Calculated properties

## diamond(001)-2×1 with the rest of the surface covered by H, reaction H(g) + Cl* → HCl(g) (abstraction by a radical) at a surface C atom, neighbouring C capped by H, 1.01 nm² simulation cell
r²SCAN+rVV10 results
zero-point correction to the activation barrier (from the adsorbed state): -0.01 eV
zero-point correction to the transition-state energy (relative to the separated reactants): 0.02 eV
zero-point correction to the adsorption energy before reaction: 0.03 eV
zero-point correction to the reaction energy (from the separated reactants to the separated products): 0.12 eV

## amorphous Nb2O5, one Kr atom, at one cell's lowest site, centred 2.6 Å from the nearest atom of the undisturbed glass, closest contact Kr to O 2.81 Å
rev-vdW-DF2 on r²SCAN+rVV10 geometries results
remark: not checked against measurements; a learned potential made the glass
solution energy (from the free gas, negative if bound): 0.61 eV

## gaseous Ir(C2H5)Cl3I
PW6B95-D3(BJ)//ωB97X-D3(BJ) results
remark: strong spin-orbit coupling is left out
energy of the triplet relative to the singlet: 12.0 kJ/mol

## hydroxylated monoclinic ZrO2(-111) with 4.5 bridging OH per nm², ordered monolayer of the silanetriol C8H20O3Si (O-H* + R-Si(OH)3 → O-Si(OH)2R* + H2O, R = octyl), 2.25 molecules/nm², 1 per cell
rev-vdW-DF2 results
remark: this kind of calculation missed its lab check; the silanes aren't cross-linked; protons moved, so the layer isn't quite the equation's product; includes a rearrangement of the surface
monolayer thickness (from the uncoated surface's top atom to the molecules', not counting H): 5.9 Å